Simulation summary

Formula & System & Functional & Remark & Result \\
\hline
amorphous InGaZnO4 of low density (4.75 g/cm³) & O vacancy (charge +1; the missing O was bonded to 2 In and 1 Zn; nearest metals In at 2.1 Å, Zn at 2.5 Å, In at 2.5 Å, Ga at 3.1 Å and Ga at 3.6 Å) & DFT-r2SCAN & not checked against measurements; a learned potential made the glass; this form is never the stable one in HSE06 & square root of the second central moment of the full EPR spectrum due to In, Ga and H hyperfine interactions 529.3 mT; overall ESR hyperfine broadening from In, Ga and H nuclei (standard deviation σ, single dominant nucleus excluded) 27.3 mT; effective fraction of the ~170-atom cell over which the spin is delocalised (participation ratio) 0.025 \\
non-crystalline SiO2 & one CO2 molecule, saddle-point configuration at one amorphous cell's Si9O9 ring bottleneck, nearest atom 2.2 Å from the center in the gas-free matrix, minimum penetrant–matrix distance C–O 2.49 Å & r2SCAN+rVV10 & a learned potential made the glass & net charge of the molecule from Bader analysis -0.03 e; max. bond length (molecule) 1.169 Å; max. glass-atom displacement 0.36 Å; energy cost of deforming the glass 0.36 eV \\